Calculated properties

With r2SCAN, we obtain for the (100) surface of SrGa2O4 (space group P21/c) (ending in O over Sr, from the bulk band edges) an IP of 6.31 eV.
With r2SCAN, we obtain for the Cu4NiSi2S7(102) surface (space group P1, triclinic) (terminated by 1.5 Cu (out of Cu4NiSi2), with 7 S beneath, from the bulk band edges) an IP of 5.39 eV.
With r2SCAN, we obtain for the AgAsS(010) surface (space group Pnma, orthorhombic) (terminated by a half-occupied layer of AgAsS, with AgAsS beneath, from the bulk band edges) an IP of 4.70 eV.
Calculations on the (001) surface of laurionite (lead hydroxychloride) (Cl-terminated, with H beneath, from the bulk band edges) with r2SCAN yield an IP of 6.41 eV.
Calculations on the lead(II) arsenate(10-14) surface (space group R-3m, rhombohedral) (O-terminated, with 2 O, As and Pb beneath, from the bulk band edges) with r2SCAN yield an IP of 7.33 eV.
Calculations on the RhSbS(100) surface (space group P2_13, cubic) (SbS-terminated, with Rh beneath, from the bulk band edges) with HSE06 yield an IP of 5.65 eV.
With r²SCAN+rVV10, we obtain for the Mg(ClO4)2·2H2O(001) surface (space group C2/m, monoclinic) (O-terminated, with Cl beneath, from the bulk band edges) an IP of 9.35 eV.
Calculations on the Mg2HgZn2Se5(1110) surface (space group I-4m2, tetragonal) (Mg2HgZn2Se5-terminated, with Mg2HgZn2Se5 beneath, from the bulk band edges) with r²SCAN+rVV10 yield an IP of 5.80 eV.
Calculations on the (01-1) surface of SrRhF6 (space group P-1) (ending in F over F and F, from the bulk band edges) with r2SCAN yield an IP of 7.93 eV.
With r2SCAN, we obtain for the X2-LSO(001) surface (Lu-terminated, with O and O beneath, from the bulk band edges) an IP of 5.97 eV.
With r²SCAN+rVV10, we obtain for the (001) surface of Ba3SiO (space group Pnma) (ending in 2 Ba over Ba, from the bulk band edges) an IP of 1.86 eV.
Calculations on the C2H4O6P2Sn2(001) surface (space group P2_1/c, monoclinic) (Sn-terminated, with O, HO, H, P, C, O and Sn beneath, from the bulk band edges) with r²SCAN+rVV10 yield an IP of 4.80 eV.